Simulation summary

Task: estimate the r²SCAN result for HfIrSn intermetallic (space group F-43m, #216).
Answer: ρ 12.81 g/cc, cohesive energy 6.38 eV atom⁻¹ and D(EF) 1.176 per eV per atom

Task: estimate the r2SCAN+rVV10 result for KSbBr4 (space group C2/c, #15).
Answer: ρ 3.87 g/cc, signed distance to the hull of all other phases (positive above) 22 meV per atom and cohesive energy 2.72 eV atom⁻¹

Q: What does r²SCAN give for magnesium monofluoride (MgF) (space group P4/nmm, #129)?
A: The ρ is 2.50 g/cc, the signed distance to the hull of all other phases (positive above) is 283 meV per atom, the cohesive energy is 3.89 eV atom⁻¹ and the D(EF) is 0.13 per eV per atom.

Q: What does r2SCAN+rVV10 give for Be3AsP (space group Cc, #9)?
A: The ρ is 3.19 g/cc, the signed distance to the hull of all other phases (positive above) is -2 meV per atom and the cohesive energy is 3.91 eV atom⁻¹.

Task: estimate the r2SCAN+rVV10 result for the lead niobium sulfide PbNb6S8 (space group P-3, #147).
Answer: ρ 6.26 g/cc, signed distance to the hull of all other phases (positive above) -8 meV per atom, cohesive energy 5.79 eV atom⁻¹ and D(EF) 0.15 per eV per atom

Q: What does r²SCAN give for the cesium calcium hafnium oxide Cs2CaHfO4 (space group I-4, #82)?
A: The ρ is 5.06 g/cc, the signed distance to the hull of all other phases (positive above) is 74 meV per atom and the cohesive energy is 5.40 eV atom⁻¹.

Task: estimate the rev-vdW-DF2 result for barium hydride iodide (BaHI) (space group P4/nmm, #129).
Answer: ρ 5.20 g/cc and signed distance to the hull of all other phases (positive above) -49 meV per atom
In experiments on BaHI (P4/nmm), the density is 4.8 g/cm³ (PbClF type, 298 K).

Q: What does r2SCAN+U give for trirutile-type lithium hexafluoromolybdate(IV) (space group P42/mnm, #136)?
A: The ρ is 3.74 g/cc and the signed distance to the hull of all other phases (positive above) is -41 meV per atom.

Task: estimate the r²SCAN result for the barium copper telluride BaCu2Te2 (space group Pnma, #62).
Answer: ρ 6.67 g/cc, signed distance to the hull of all other phases (positive above) 28 meV per atom and cohesive energy 3.74 eV atom⁻¹

Task: estimate the GGA-PBEsol result for YPd2Be2 intermetallic (space group P4/mmm, #123).
Answer: ρ 7.21 g/cc and D(EF) 0.46 per eV per atom

Task: estimate the r2SCAN+D4 result for Zr2Te5 (space group Pmm2).
Answer: ρ 5.84 g/cc, signed distance to the hull of all other phases (positive above) 93 meV per atom and D(EF) 0.17 per eV per atom

Task: estimate the rev-vdW-DF2 result for SnICl (space group P21/c, #14).
Answer: ρ 4.90 g/cc

Q: What does r2SCAN+rVV10 give for LiZrRuRh intermetallic (space group F-43m, #216)?
A: The ρ is 8.48 g/cc, the signed distance to the hull of all other phases (positive above) is 141 meV per atom, the cohesive energy is 5.39 eV atom⁻¹ and the D(EF) is 0.43 per eV per atom.

Task: estimate the GGA-PBEsol result for Hg3Sn intermetallic (space group Pm-3m, #221).
Answer: ρ 12.63 g/cc and D(EF) 0.48 per eV per atom

Q: What does r2SCAN+U give for the sodium zinc cobalt fluoride Na2ZnCoF6 (space group C2/m, #12)?
A: The ρ is 4.17 g/cc and the signed distance to the hull of all other phases (positive above) is 15 meV per atom.

Q: What does r²SCAN give for Ba2HgBr6 (space group R-3)?
A: The ρ is 5.15 g/cc, the signed distance to the hull of all other phases (positive above) is 85 meV per atom and the cohesive energy is 3.19 eV atom⁻¹.

Task: estimate the r2SCAN+rVV10 result for Ca6N3H2I (space group P-3m1, #164).
Answer: ρ 3.17 g/cc, signed distance to the hull of all other phases (positive above) 17 meV per atom and cohesive energy 3.93 eV atom⁻¹

Q: What does GGA-PBEsol give for LaGeAsO6 (space group P312)?
A: The ρ is 5.75 g/cc.

Task: estimate the r²SCAN result for RbMoSbO6 (space group Ima2, #46).
Answer: ρ 4.81 g/cc, signed distance to the hull of all other phases (positive above) -22 meV per atom and cohesive energy 4.85 eV atom⁻¹

Task: estimate the r2SCAN+rVV10 result for hafnium disulfide (HfS2) (space group Pa-3, #205).
Answer: ρ 6.57 g/cc, signed distance to the hull of all other phases (positive above) 260 meV per atom and cohesive energy 5.83 eV atom⁻¹
In experiments on HfS2 (P-3m1), the density is 6.03 g/cm³.

Task: estimate the r²SCAN result for ReGa3 intermetallic (space group Cmmm, #65).
Answer: ρ 8.86 g/cc, signed distance to the hull of all other phases (positive above) 33 meV per atom, cohesive energy 4.12 eV atom⁻¹ and D(EF) 0.14 per eV per atom

Task: estimate the r²SCAN result for the rubidium copper beryllium selenide RbCuBeSe2 (space group I-4m2, #119).
Answer: ρ 4.85 g/cc, signed distance to the hull of all other phases (positive above) 70 meV per atom and cohesive energy 3.52 eV atom⁻¹

Task: estimate the r²SCAN result for the lead magnesium fluoride PbMgF4 (space group Cmc21, #36).
Answer: ρ 6.29 g/cc, signed distance to the hull of all other phases (positive above) 7 meV per atom and cohesive energy 4.53 eV atom⁻¹

Task: estimate the r2SCAN+rVV10 result for titanium trisulfide (TiS3) (space group P21/m, #11).
Answer: ρ 3.22 g/cc, signed distance to the hull of all other phases (positive above) -25 meV per atom and cohesive energy 4.70 eV atom⁻¹
In the lab, it shows a density of 3.25 g/cm³ (x-ray).